Crystal & System & Theory & Remark & Result \\
\hline
In vacancy near the interface of HfO$_2$ on an In-terminated InAs(001) surface & 0.2 Å into the InAs from interface 2, the lower cation-terminated (001) face of InAs against HfO2, at a site bonded to 2 As + 3 O & DFT-HSE06 & one site in one model; one charge is only metastable; includes a wider rearrangement of the stack; the defect moves or rebonds away from this site; not converged with the cell's size; this method missed its lab check & defect level (-2/-3) above E$_V$ of a-HfO$_2$ 2.86 eV; E$_c$ − E(-2/-3), amorphous HfO$_2$ 2.70 eV \\
N on O's site near the interface of amorphous HfO2 on amorphous SiO2 & 1.3 Å into the amorphous HfO2 from interface 1, at a site bonded to 3 Hf & DFT-HSE06 & one site in one model; a metastable level; includes a wider rearrangement of the stack; an unsure charge correction; this method missed its lab check & defect level (+3/+2) above E$_V$ of a-HfO$_2$ 1.27 eV; E$_c$ − E(+3/+2), amorphous HfO$_2$ 4.29 eV; defect level (+3/+2) above E$_V$ of a-SiO$_2$ 2.08 eV; E$_c$ − E(+3/+2), amorphous SiO$_2$ 5.39 eV \\
P-site vacancy close to the HfO$_2$/InP(001) interface (In-terminated substrate) & 2.0 Å into the InP from interface 2, the lower cation-terminated (001) face of InP against HfO2, at a site bonded to 4 In & DFT-HSE06 & one site in one model; one charge is only metastable; the defect moves or rebonds away from this site; includes a wider rearrangement of the stack; not converged with the cell's size; this method missed its lab check & defect level (-3/-4) above E$_V$ of a-HfO$_2$ 3.77 eV; E$_c$ − E(-3/-4), amorphous HfO$_2$ 1.79 eV \\
O-deficient site (V_O) with added H close to the a-HfO$_2$/a-Al$_2$O$_3$ interface & 5.0 Å into the amorphous Al2O3 from interface 1 & DFT-r2SCAN & one site in one model; the glass itself may hold the carrier; the same calculation in HSE06 missed its lab check & defect level (+1/-1) above E$_V$ of a-HfO$_2$ 3.85 eV \\
Ga on As's site near the interface of HfO2 on GaAs(110) & 3.1 Å into the GaAs from interface 1, the upper (110) face of GaAs against HfO2, at a site bonded to 4 Ga & DFT-HSE06 & one site in one model; a metastable level; this method missed its lab check & defect level (0/-1) above E$_V$ of a-HfO$_2$ 4.30 eV; E$_c$ − E(0/-1), amorphous HfO$_2$ 1.25 eV; (-1/-2) charge transition level above the VBM of GaAs 0.58 eV; distance below the GaAs CBM of the Fermi level at which charge states -1 and -2 have equal formation energy 0.66 eV; defect level (-1/-2) above E$_V$ of a-HfO$_2$ 4.04 eV; E$_c$ − E(-1/-2), amorphous HfO$_2$ 1.52 eV \\